First-principles data

[SCAN+rVV10] Pt2TeSCl4 in P1, No. 1: electron effective mass = 0.78 m_0
[GAM] VCaGe3(10-10) in P63/mmc, No. 194, 21.3 Å film (remark: doubtful: it includes the strain energy of another functional's geometry): surface energy = 0.61 J m-2
[vdW-DF2] Mg2GeO4 in Fddd, (001) surface, 5.4 Å film: theoretical min. direct gap = 2.899 eV [measured: Mg2GeO4 (spinel, Fd-3m): optical gap 5.1 eV (film, spectroscopic ellipsometry)]
[HSE06] K2HOCl in P21/m: V/N = 21.6 A^3/atom
[r2SCAN] V2Pb3BaO8 in Amm2, No. 38: E_form = -2.08 eV/atom
[LDA] Ni7Ti4Ge6 in Im-3m, No. 229, Co_Ni (6-fold site), 1 in 14 (remark: doubtful: it includes the strain energy of another functional's geometry): ΔE_sub = -0.29 eV
[HSE12s] ZrNbCAs in P-3m1, (11-20) surface, 8.4 Å film (remark: doubtful: it includes the strain energy of another functional's geometry): surface energy = 2.39 J m-2
[PBEsol] thallium manganese chloride in Pnma, No. 62: V/N = 24.1 A^3/atom